First-principles data

crystal; case; theory; remark; isotropic ⁴³Ca hyperfine coupling a [MHz]; axial ⁴³Ca hyperfine coupling b (A∥ = a + 2b) [MHz]
alpha-alumina; Ca_Al-Zn_Al complex, charge -1, spin 1/2, about C1 symmetry, nucleus: Ca with 6 O at 2.08 to 2.34 Å, part of the defect, 4.11 Å from the atom with the most spin; PBEsol on HSE06 geometries; the isotropic part lacks core polarization; -6.43; -3.42